Simulation summary

rigid-ion Morse (force field) run on ordered Si₀.₂₅Ge₀.₇₅O₂ [No. 71] finished: SiO₂–GeO₂ mixing energy (P42/mnm endmembers as reference) = 12.64 meV per atom